Q: What does r2SCAN+D4 give for Cu2In [Cmcm]?
A: The electronic density of states near the Fermi level (within about 0.2 eV) is 0.270 states/eV per atom.

Task: estimate the MACE-MPA-0 (machine-learned potential) result for CaZn2AlSn [F222].
Answer: Hill-averaged shear modulus G_H 27.76 GPa, Young's modulus (Voigt–Reuss–Hill average) 70.07 GPa, excess enthalpy over a mechanical mixture of I4/mmm CaZn2Al2 and I4/mmm CaZn2Sn2 -0.761 meV per atom, Poisson's ratio (Voigt–Reuss–Hill average) 0.262, isotropic aggregate V_P 4.162 km/s and polycrystalline transverse sound velocity 2.363 km/s